DFT results

1. reaction Ir(acac)3* → Ir(CH3C(O)CC(CH3)O)(acac)2* + H* on Ir(111) precovered with 7.4 Si per nm², 1.61 nm² cell, acac: acetylacetonate: optB88-vdW//rev-vdW-DF2 (remark: the same calculation in rev-vdW-DF2 missed its lab check on clean surfaces' barriers) activation energy (Ea) relative to the adsorbed reactant state 0.89 eV, transition-state energy referenced to the vapor-phase reactant -1.41 eV, ΔΔE_TS (covered − clean, each vs. gas phase) 0.24 eV
2. AlBr3 adsorbate on Al-terminated γ-TiAl (110): detailed balance with unit sticking on rev-vdW-DF2 (remark: this method missed its lab check on binding energies) log10(k_des/s⁻¹) at 200 °C -5.0, log10(k_des/s⁻¹) at 300 °C -1.3, log10(k_des/s⁻¹) at 400 °C 1.3